Crystal & Symmetry & System & Method & Remark & Result \\
\hline
rhombohedral tetraaluminium tricarbide & - & +1.2% shear deformation between [1-100] and [11-20] & mBJ & doubtful & CBM effective mass 0.39 m0 \\
Au2CdSeSiTe3 & P1 & - & PET-MAD-S 1.6 (machine-learned potential) & - & lowest optical-branch frequency at the BZ center (negative for an imaginary mode) 23.58 cm⁻¹ \\
Hg3Pb2Te5 & I-4m2 & - & GGA-PBEsol & doubtful: the gap is so narrow that the bands may be inverted & CBM effective mass 0.45 m0 \\
HfNO2Y & I2_12_12_1 & at 20 GPa & r²SCAN+rVV10 & - & hole eff. mass (directional harmonic avg.) 1.031 m0 \\
PtSi2 & C2/m & - & PET-OMat-S (machine-learned potential) & - & volume 16.0 Å³ per atom \\
AgBi8Cu3Pt4 & P-3m1 & - & vdW-DF2 & - & DOS near EF (about ±0.4 eV) 0.401 states/eV per atom \\
Bi2ScTe4 & R-3m & - & r²SCAN+rVV10 & - & DOS near EF (about ±0.2 eV) 0.627 states/eV per atom \\
Au2Bi2In & P6_3/mmc & at 4 GPa & MS-B86bl & - & volume 24.7 Å³ per atom \\
AgAl3CoNi & I4/mmm & I4/mmm-ordered, unlike-pair fraction 80% & r²SCAN & - & crystal density 6.501 g/cm³; average nearest-neighbor distance 2.509 Å; unit-cell parameter a 4.053 Å; cell parameter along the c axis 19.06 Å \\
TiSn4C5 & P3m1 & - & GGA-PBEsol & - & formation energy 0.60 eV atom⁻¹ \\
Cl2OZn2 & Fddd & [001] axis strained uniaxially by +0.5% & r²SCAN0 & - & calculated direct gap Eg,dir 5.070 eV \\
HgS5SeZn5 & P3m1 & [0001] axis strained uniaxially by -2.4% & r²SCAN & - & volume 20.9 Å³ per atom \\
Al2CS & I-42d & - & SevenNet-l3i5 (machine-learned potential) & - & bulk modulus B0 117 GPa \\
elemental chlorine (Cl) & Cmce & [100] axis strained uniaxially by +1.5% & r²SCAN+D4 & doubtful: the cell may not be fully relaxed & calculated direct gap Eg,dir 3.082 eV \\
CuGa4MnSe8 & R3m & biaxially strained by +1.5% in the (0001) plane & HSE & - & total magnetic moment per atom 0.28 μ_B/atom \\
C28H32HgO9 & C2 & - & GW (G₀W₀@r²SCAN) & - & calculated band gap 4.49 eV \\